DFT results

amorphous TiO2-doped SiO2 (5 mol% TiO2)
functional: DFT-HSE06
remark: a learned potential made the glass
calculated gap with tail states: 5.72 eV

a-LaSiO<sub>x</sub>N<sub>y</sub> (La:Si = 50:50, O:N = 84:16)
functional: DFT-HSE06
remark: a learned potential made the glass
calculated gap with tail states: 4.68 eV

amorphous Al2O3-Y2O3-SiO2-La2O3 (molar ratio 36:32:22.2:9.8)
functional: DFT-HSE06
remark: a learned potential made the glass
calculated gap with tail states: 5.31 eV

a-SiLaO<sub>x</sub>N<sub>y</sub> (Si:La = 93:7, O:N = 84:16)
functional: DFT-r2SCAN
remark: a learned potential made the glass
calculated gap with tail states: 4.11 eV

a-Al<sub>0.405</sub>Y<sub>0.36</sub>Si<sub>0.135</sub>Ti<sub>0.1</sub>O<sub>1.618</sub>
functional: DFT-HSE06
remark: a learned potential made the glass
calculated gap with tail states: 4.57 eV

a-SiAlYO<sub>x</sub>N<sub>y</sub> (Si:Al:Y = 72:20:8, O:N = 80:20)
functional: DFT-HSE06
remark: a learned potential made the glass
calculated gap with tail states: 5.13 eV

a-La<sub>0.65</sub>Si<sub>0.35</sub>O<sub>1.675</sub>
functional: DFT-r2SCAN
remark: a learned potential made the glass
calculated gap with tail states: 4.26 eV

a-Al<sub>0.405</sub>Si<sub>0.335</sub>Mg<sub>0.26</sub>O<sub>1.538</sub>
functional: DFT-r2SCAN
remark: a learned potential made the glass
calculated gap with tail states: 4.14 eV

amorphous Si35Mg34Al25Ti6 oxynitride with 40% N
functional: DFT-HSE06
remark: a learned potential made the glass
calculated gap with tail states: 3.51 eV

amorphous Si oxynitride with 20% N
functional: DFT-HSE06
remark: a learned potential made the glass
calculated gap with tail states: 4.84 eV

a-SiAlO<sub>x</sub>N<sub>y</sub> (Si:Al = 59.5:40.5, O:N = 80:20)
functional: DFT-r2SCAN
remark: a learned potential made the glass
calculated gap with tail states: 3.62 eV

a-MgSiO<sub>x</sub>N<sub>y</sub> (Mg:Si = 64:36, O:N = 70:30)
functional: DFT-HSE06
remark: a learned potential made the glass
calculated gap with tail states: 3.73 eV